Computed values

r²SCAN+rVV10 predicts that the (100) surface plane of tetragonal cadmium diarsenide (CdAs<sub>2</sub>) (#98) has a surface energy per unit area of 0.69 J/m^2. the study of a defect (r²SCAN, against HSE06's band edges) predicts that a Sb substitutional on Al (Sb<sub>Al</sub>) in orthorhombic Al<sub>2</sub>Sr<sub>2</sub>O<sub>5</sub> (#46) has a defect formation energy E<sub>f</sub> (E<sub>F</sub> at midgap, most favorable chemical potentials) of 0.76 eV. r²SCAN+rVV10 gives triclinic ZrBiO<sub>4</sub>(01-1) surface (#2) an IP of 6.09 eV. r2SCAN meta-GGA predicts that orthorhombic Ag<sub>2</sub>GeTe<sub>2</sub>S (#36) has a formation energy per atom of -0.12 eV per atom.